crystal & space group & method & result & expt. \\
\hline
ReO2 (110) surface & Pbcn & DFT-r2SCAN & valence band maximum below the vacuum level 5.56 eV & - \\
Y2MgZrO6 & P21/c & r2SCANh & calculated E_g 5.96 eV & - \\
TlAgMgHgS4 & I-4 & r2SCANh & formation enthalpy -0.59 eV atom⁻¹ & - \\
Cu9Mg2InSn4Te16 & P-4 & r2SCAN+rVV10 & density 5.80 g/cc; crystal binding energy relative to isolated atoms 3.31 eV atom⁻¹; N(E_F) 0.065 per eV per atom & - \\
InF3 & Pnma & r2SCAN+rVV10 & calculated direct band gap 3.98 eV & InF3 (R-3c): band gap = 8.2 eV \\
MgGe8Te2 & P-3m1 & r2SCAN+rVV10 & net magnetization 0.00 μ_B/atom & - \\
BaSc2O4 & C2/c & DFT-HSE06 & calculated direct band gap 5.60 eV & - \\
Nb5Si3 & I4/mcm & DFT-r2SCAN & formation enthalpy -0.74 eV atom⁻¹ & formation enthalpy = -116 kcal/mol (298 K) \\
Rh5Ge3 & P63/mcm & DFT-r2SCAN & formation enthalpy -0.40 eV atom⁻¹ & - \\
ZrOs (100) surface & Pm-3m & DFT-r2SCAN & γ_surf 2.69 J m-2 & - \\
CsAg2VSeS3 & Pna21 & r2SCAN+rVV10 & cell volume per atom 26.8 A^3/atom & - \\
Zn12As7Te2 & Cm & DFT-r2SCAN & net magnetization 0.00 μ_B/atom & - \\